Computed values

GaRhLa₂ (Amm2, orthorhombic) by DFT-PBEsol → room-temperature resistivity 105.1 μΩ·cm
La₂PTe (P4/mmm, tetragonal), in the La₂AsTe lattice by DFT-r2SCAN → room-temperature resistivity 26.6 μΩ·cm
NbW₂TiC₂ (Pm, monoclinic) by DFT-PBEsol → room-temperature resistivity 19.3 μΩ·cm
SnPtZn (F-43m, cubic), in the MgPtSn lattice by DFT-r2SCAN → room-temperature resistivity 10.0 μΩ·cm
Ni₂YB₂ (C2/c, monoclinic) by DFT-r2SCAN → room-temperature resistivity 42.7 μΩ·cm
ScLuGe₂ (Amm2, orthorhombic) by DFT-PBEsol → room-temperature resistivity 21.3 μΩ·cm
WMo (Amm2, orthorhombic) by DFT-r2SCAN → room-temperature resistivity 5.6 μΩ·cm
Ni₂ZrSi₂ (I4/mmm, tetragonal), ε_[001] = +1.5%, uniaxial by DFT-PBEsol → room-temperature resistivity 12.3 μΩ·cm
LiAu (P2₁3, cubic), in the AuZn lattice by DFT-PBEsol → room-temperature resistivity 21.2 μΩ·cm
Sc4As3Te (Cmmm) by DFT-r2SCAN → room-temperature resistivity 18.9 μΩ·cm
MoTa₂CN₂ (Pm, monoclinic) by DFT-r2SCAN → room-temperature resistivity 19.3 μΩ·cm
NbMo (Fd-3m) by DFT-PBEsol → room-temperature resistivity 4.8 μΩ·cm